DFT results

[PBEsol] InPt3Sr2Ge4 [P-4m2], neutral vacancy on the Pt sublattice (5-fold site), 30-atom cell: DOS within ~0.4 eV of EF = 0.423 states/eV per atom
[HISS] Ta2Ba3O7 [I4/mmm], Nb substitutional on Ta, 1 in 4 (remark: doubtful: the cells may be in different spin or electronic states, so their differences needn't come from the stated change): DOS within ~0.4 eV of EF = 0.209 states/eV per atom
[HSE06] MgSc2Sn [P4/mmm], neutral B interstitial, 32-atom cell: DOS within ~0.4 eV of EF = 0.670 states/eV per atom
[PBEsol] AlIn2N2As [P3m1], neutral H in an interstitial position, 24-atom cell: DOS within ~0.4 eV of EF = 0.115 states/eV per atom
[HSE06] L12 Pt3Co, Pd substitutional on Pt, 1 in 24: DOS within ~0.4 eV of EF = 0.560 states/eV per atom, spin polarization ratio near the Fermi energy = -4.82 %, total magnetic moment per cell = 25.2 μB, highest spin moment of any atom = 2.489 μB
[vdW-DF3-opt2] AlTa4C3 MAX phase, Ru substitutional on Ta (6-fold site), 12.5% Ru: DOS within ~0.4 eV of EF = 0.374 states/eV per atom
[r2SCAN] Ni4YbP2 [P42/mnm], neutral vacancy on the P sublattice, 28-atom cell (remark: doubtful): DOS within ~0.4 eV of EF = 1.818 states/eV per atom
[HSE06+D3(BJ)] Ta3WSe8 [Cm], neutral Se vacancy (site 8 of 8), 36-atom cell: DOS within ~0.4 eV of EF = 0.222 states/eV per atom
[LDA] Al2Ni3Co3Nb4 [Pm]: DOS within ~0.4 eV of EF = 1.202 states/eV per atom
[r2SCAN] WHfSi [Pnma], neutral vacancy on the Si sublattice, 24-atom cell: DOS within ~0.4 eV of EF = 0.410 states/eV per atom
[HSE12s] Ti2Ir2Sn [P4/mbm]: DOS within ~0.4 eV of EF = 0.241 states/eV per atom
[WC] AlRh3La2Si4 [P-4m2]: DOS within ~0.4 eV of EF = 0.576 states/eV per atom
[r²SCAN+SOC] In3Rh2Hf3 [P31m], neutral antisite Rh on the Hf sublattice, 48-atom cell: DOS within ~0.4 eV of EF = 0.437 states/eV per atom
[AM05] V5Ba5O14 [P-3m1]: DOS within ~0.4 eV of EF = 0.391 states/eV per atom, spin polarization ratio near the Fermi energy = 40.96 %, highest spin moment of any atom = 1.683 μB
[HSE06] Sn2YCa [P4/mmm], La substitutional on Y, 10% La: DOS within ~0.4 eV of EF = 0.508 states/eV per atom
[PBEsol] TaVMoRu [P4mm], W substituting for Mo, 1 in 8: DOS within ~0.4 eV of EF = 0.617 states/eV per atom
[BEEF-vdW] Ni2Co3Fe3 [R-3m], Pt substitutional on Ni, 12.5% Pt: DOS within ~0.4 eV of EF = 1.132 states/eV per atom, spin polarization ratio near the Fermi energy = -62.99 %, total magnetic moment per cell = 55.28 μB, highest spin moment of any atom = 2.648 μB
[LDA] TiHfCo12Si8 [P-6m2]: DOS within ~0.4 eV of EF = 0.688 states/eV per atom
[LAK] Nb2WCrC2 [P4mm]: DOS within ~0.4 eV of EF = 0.485 states/eV per atom
[r2SCAN] Ir3RuSi2 [Pmc21], Pt substitutional on Ir (next to 6 Ir, 2 Ru and 5 Si), 1 in 12: DOS within ~0.4 eV of EF = 0.457 states/eV per atom
[LDA] NiCuZr4 [I422]: DOS within ~0.4 eV of EF = 1.091 states/eV per atom
[BEEF-vdW] YbHg [Pm-3m], Ti substituting for Yb, 1 in 16 (remark: 4f moments left out): DOS within ~0.4 eV of EF = 0.594 states/eV per atom, total magnetic moment per cell = 0.005 μB, highest spin moment of any atom = 0.001 μB
[r²SCAN+rVV10] Al2PdLa2 [C2/m], Ni substitutional on Al (4-fold site), 1 in 12: DOS within ~0.4 eV of EF = 0.702 states/eV per atom
[HSEsol] Ni6Ge2Si [P-62m], Fe substituting for Ni (13-fold site), 1 in 18: DOS within ~0.4 eV of EF = 0.231 states/eV per atom, spin polarization ratio near the Fermi energy = -7.79 %, total magnetic moment per cell = 2.868 μB, highest spin moment of any atom = 2.897 μB
[r²SCAN+SOC] InLa7 [Fm-3m], neutral vacancy on the In sublattice, 32-atom cell: DOS within ~0.4 eV of EF = 1.317 states/eV per atom
[optB86b-vdW] Pd2Nb [Immm], Bi substitutional on Nb, 1 in 9: DOS within ~0.4 eV of EF = 0.694 states/eV per atom
[PBEsol] MgZrPd2 [Cmcm]: DOS within ~0.4 eV of EF = 0.630 states/eV per atom
[WC] MoTa2N3 [Pmc21]: DOS within ~0.4 eV of EF = 0.416 states/eV per atom
[r2SCAN] Zn3Rh2IrZr3 [P31m], neutral vacancy on the Rh sublattice, 27-atom cell: DOS within ~0.4 eV of EF = 0.707 states/eV per atom
[r2SCAN] ScAs [P63/mmc]: DOS within ~0.4 eV of EF = 0.125 states/eV per atom
[r2SCAN] Hf2Pt2Se3Te5 [Cm], Sb substituting for Te (site 4 of 5), 10% Sb: DOS within ~0.4 eV of EF = 0.197 states/eV per atom
[r²SCAN+SOC] Cu4PtTi [F-43m], Pd substitutional on Pt, 25% Pd: DOS within ~0.4 eV of EF = 0.479 states/eV per atom